First-principles data

[HSE06 ΔSCF] amorphous HfO2 on amorphous Al2O3, O atom (bonded to 1 Al at 1.70 Å and 1 Hf at 1.90 Å with an angle of 147°; 1.5 Å from the defect's centre; 0.4 Å into the amorphous Al2O3 from the interface) at an O vacancy (charge +2; 0.5 Å into the amorphous Al2O3 from the interface) in a stack (remark: atoms' shifts narrowly missed their lab check; one small model of the interface; includes a wider rearrangement of the stack): O 1s core-level shift relative to the same atom in the defect-free structure = -0.11 eV
[HSE06 ΔSCF on r²SCAN+rVV10 geometries] amorphous SiO2 surface with Si-CH3 species at an areal density of 4.1 nm⁻², O atom (in C3H6O; bonded to C, and to Si of the surface) of reacted acetone (turned into C4H9O (with CH3 from the slab, on Si)), areal coverage of 0.69 per square nanometer (remark: not checked against measurements; one small patch, and a learned potential made the glass; other products may be lower): core-level O 1s binding-energy shift (relative to O bonded to C in gaseous acetone) = -0.82 eV
[RPBE ΔSCF on r²SCAN+rVV10 geometries] bare (100) face of TiN, O atom (bonded to Ru, and to Ti of the surface; one of 4 alike) of intact adsorbed RuO4, areal coverage of 0.86 per square nanometer (remark: not checked against measurements; partly dissociated, with a bond stretched by over 18%): O 1s core-level shift (CLS) from O bound to Ru in gas-phase RuO4 after conversion to the vacuum scale by adding the adsorbate-free surface's work function = -7.15 eV
[r²SCAN ΔSCF] amorphous indium gallium zinc oxide with an atomic ratio of In:Ga:Zn = 4:2:3, O atom (neighbours In at 2.01 Å (which has 5 O), In at 2.12 Å (6 O), In at 2.20 Å (5 O); 2.64 Å from the defect) at an O vacancy holding one H (charge -1; as H on metal; the missing O was bonded to 2 In and 1 Ga; nearest metals In at 1.9 Å, In at 2.1 Å, Ga at 2.9 Å, In at 3.1 Å and Ga at 3.2 Å) (remark: not checked against measurements; a learned potential made the glass; it may ionize in a larger cell; metals trap two of the electrons, and in HSE06 such forms are almost never as stable as charge +1; includes a lasting rearrangement of the glass; without the cell's charged background, about 0.2 eV higher per unit of positive charge): ΔE_B(O 1s) with respect to the pristine-film O average = -0.63 eV
[r²SCAN ΔSCF on r²SCAN+rVV10 geometries] bare amorphous InGaZnO4, O atom (in CHO2; bonded to C, and to In of the surface) of reacted HCOOH (split into CHO2 (on In and Zn) and H (on O)), coverage 0.86 per nm² (remark: not checked against measurements; one small patch, and a learned potential made the glass; other products may be lower): E_B(O 1s) − E_B(O 1s, O bonded to C in HCOOH gas) = -0.66 eV, O 1s binding-energy shift excluding final-state relaxation, relative to O bound to C in gaseous HCOOH = 1.33 eV, core-hole screening part of the O 1s CLS relative to O bonded to C in an isolated HCOOH molecule = -1.99 eV
[RPBE ΔSCF on r²SCAN+rVV10 geometries] Ru(0001)-(2×2) with 0.25 ML of O in hcp sites, O atom (bonded to C and Si; one of 2 alike) of intact adsorbed Si(OEt)4, areal coverage of 0.99 per square nanometer (remark: not checked against measurements; the hole is probably overscreened in this small cell): core-level O 1s binding-energy shift (relative to O bonded to C and Si in gaseous Si(OEt)4, after adding the adsorbate-free surface's work function) = 0.15 eV
[r²SCAN ΔSCF] HfZrO4 in Pc, Rh on Hf's site, polar orthorhombic phase, Hf and Zr in alternate (001) planes, charge -3, atom: O with 1 Rh at 2.07 Å, 1 Hf at 2.08 Å and 2 Zr at 2.10 to 2.26 Å, 2.1 Å from the defect (remark: such values missed their lab check): O 1s XPS chemical shift vs. the equivalent site in the defect-free crystal = -0.54 eV, O 1s binding energy minus its site-averaged value in the defect-free lattice = -0.31 eV, initial-state contribution to the O 1s core-level shift relative to the same site in the perfect crystal = -0.39 eV, final-state term of the O 1s CLS (referenced to the equivalent site in the defect-free bulk) = -0.15 eV
[HSE06 ΔSCF on r²SCAN geometries] wurtzite ZnO, substitutional tellurium impurity at the oxygen site, charge 0, atom: O with 5 Zn at 2.00 to 2.59 Å, 5.1 Å from the defect (remark: such values missed their lab check): binding-energy shift of the O 1s photoemission peak from its position in the defect-free material = 0.07 eV